Calculated properties

r2SCAN+rVV10 run on Au3Mn2Sb3 (space group Imm2, no. 44) finished: largest atomic magnetic moment = 4.23 μ_B, net magnetization = 0.53 T, magnitude of the spin polarisation P at the Fermi energy = 36 %, energy change from FM to the most stable non-FM ordering = 59 meV per magnetic atom
DFT-r2SCAN run on RaRhCuH6 (space group P63/m) finished: ρ = 6.37 g/cm3, energy relative to the most stable decomposition products = -5 meV atom⁻¹, E_coh per atom = 3.12 eV atom⁻¹
r2SCAN+rVV10 run on Ni3Fe3Sb4 (space group C2/m, no. 12) (remark: the magnetic order is undecided) finished: magnetic moment = 0.80 μB/atom
r2SCAN+U run on V2ZrO6 (space group Pbca, no. 61) finished: volume per atom = 13.1 Å³/atom
r2SCAN+rVV10 run on Pd2NdSb (space group Pnma, no. 62), ISPIN = 1 (remark: 4f levels left out) finished: computed VBM–CBM gap = 0.00 eV
DFT-r2SCAN run on Pt3CrSi2 (space group P-62m, no. 189) finished: magnetic moment = 0.00 μB/atom
DFT-r2SCAN run on B2As (space group C2/m, no. 12) finished: ΔH_f = -0.15 eV atom⁻¹
r2SCAN+U run on CoNiCs2O4 (space group P-1, no. 2) finished: volume per atom = 17.9 Å³/atom
DFT-r2SCAN run on BaMg2P2 (space group P-3m1) finished: bulk elastic modulus = 55 GPa
DFT-r2SCAN run on Y2Mn2CoGa (space group C2/m) finished: ρ = 6.24 g/cm3, energy relative to the most stable decomposition products = 143 meV atom⁻¹, E_coh per atom = 3.95 eV atom⁻¹, electronic DOS g(E_F) = 0.64 per eV per atom
DFT-r2SCAN run on Mn6VNb (space group Pm, no. 6) finished: ΔH_f = 0.10 eV atom⁻¹
r2SCAN+rVV10 run on PdOsS3 (space group P2/m) finished: ΔH_f = -0.43 eV atom⁻¹
DFT-r2SCAN run on titania (TiO2) (space group C2/c, no. 15) finished: bulk elastic modulus = 30 GPa; vs observed: TiO2 (rutile, P42/mnm): bulk modulus = 210 GPa (298 K)
DFT-r2SCAN run on CeTaC2 (space group R-3m) finished: ΔH_f = -0.54 eV atom⁻¹
a learned potential, on a structure that the potential relaxed and DFT didn't run on Pt3Ti5C (space group P6_3/mcm, no. 193) finished: V_MLIP (MLIP-relaxed geometry, not DFT-relaxed) = 14.44 Å³/atom, energy of formation ΔE_f from a machine-learned interatomic potential at the geometry optimized with that potential rather than DFT = -0.847 eV atom⁻¹, MLP-predicted formation energy with respect to competing phases for a structure relaxed by the MLP only, without DFT = 37 meV atom⁻¹
r2SCAN+rVV10 run on In2FeSe3S (space group P6_3/mmc, no. 194) finished: volume per atom = 23.0 Å³/atom
r2SCAN+rVV10 run on Li4ZrO5 (space group C2/m, no. 12) finished: volume per atom = 9.3 Å³/atom
DFT-PBEsol run on LiSi2B (space group P42/nmc) finished: volume per atom = 12.7 Å³/atom
DFT-PBEsol run on Ni3Co3FeB3 (space group P6_3mc, no. 186) finished: largest atomic magnetic moment = 1.56 μ_B, net magnetization = 0.61 T, magnitude of the spin polarisation P at the Fermi energy = 26 %, energy change from FM to the most stable non-FM ordering = 20 meV per magnetic atom
r2SCAN+DMFT at 600 K with a fixed double counting run on Ti3Ta2NbMn6Ge5Si (space group Amm2), double counting: fixed, bands: r2scan, kelvin: 600 finished: magnetic-ion character at the poorer band edge in DMFT, set to 0 if gapless or if a wide band determines the gap = 0.00 %
DFT-r2SCAN run on Ti4Ta7Mn (space group P4/mmm) finished: volume per atom = 17.5 Å³/atom
DFT-r2SCAN run on Co3Mn2MoB3 (space group Pmma, no. 51) finished: bulk elastic modulus = 245 GPa
DFT-r2SCAN run on LaYIrO5 (space group P2/m) finished: largest atomic magnetic moment = 0.78 μ_B, net magnetization = 0.00 T, magnitude of the spin polarisation P at the Fermi energy = 0.00 %, energy change from FM to the most stable non-FM ordering = -24 meV per magnetic atom
DFT-r2SCAN run on Mg3VO4 (space group Cmm2) finished: ρ = 4.14 g/cm3, energy relative to the most stable decomposition products = 13 meV atom⁻¹, E_coh per atom = 5.43 eV atom⁻¹
DFT-r2SCAN run on OsFe4 (space group I4/mmm, no. 139) finished: bulk elastic modulus = 201 GPa
r2SCAN+rVV10 run on TiHfSe3 (space group P2_1/m, no. 11) finished: volume per atom = 22.3 Å³/atom
a fit to the RPA's screening (on r2SCAN's bands) run on bismuth trioxide (Bi2O3) (space group Fdd2, no. 43) finished: screening wavenumber = 1.27 Å⁻¹
DFT-r2SCAN run on chloryl fluoride (ClO2F) (space group P2_12_12_1, no. 19) finished: ρ = 2.20 g/cm3, energy relative to the most stable decomposition products = -1 meV atom⁻¹, E_coh per atom = 2.22 eV atom⁻¹
DFT-r2SCAN run on PbGaHf6 (space group Fm-3m, no. 225) finished: ρ = 13.31 g/cm3, E_coh per atom = 5.62 eV atom⁻¹, electronic DOS g(E_F) = 0.67 per eV per atom
r2SCAN+rVV10 run on Mo2Cu2S5 (space group P-1, no. 2) finished: ρ = 5.19 g/cm3, energy relative to the most stable decomposition products = 31 meV atom⁻¹, E_coh per atom = 4.67 eV atom⁻¹, electronic DOS g(E_F) = 0.11 per eV per atom
DFT-r2SCAN run on Fe2Mn2Sm2Ba2O11 (space group P-42m, no. 111) (remark: 4f moments left out) finished: magnetic moment = 0.00 μB/atom
r2SCAN+rVV10 run on NbCuAu4As2 (space group C2/m), no spin finished: volume per atom = 17.3 Å³/atom